First-principles data

- SrB2S3O13 [Pnma]: DFT (r2SCAN) volume per atom 11.7 A^3/atom